Crystal, Space group, Theory, ⟨ħω_LO⟩ [meV]
Sr₂ZnN₂, I4/mmm, DFT (r2SCAN), 46
monoclinic SiAs, -, r2SCAN+rVV10 and r2SCAN, 39
BeTe, F-43m, DFT (r2SCAN), 62
GaAlN₂, I4̄2d, DFT (r2SCAN), 99
K2Au2SnS4, P-1, r2SCAN+rVV10 and r2SCAN, 17
brookite TiO2, Pbca, DFT (r2SCAN), 94
SrAlSiN₃, P2₁, DFT (r2SCAN), 71
ScInSeS, R3m, DFT (r2SCAN), 24
Ba₂Cu₂ZrS₅, C2/m, DFT (r2SCAN), 25
K₃BP₂, C2/c, r2SCAN+rVV10 and r2SCAN, 25
Sn₃O₄, P4₂/mbc, DFT (r2SCAN), 55
BaCaZnSb₂, Cmc2₁, r2SCAN+rVV10 and r2SCAN, 19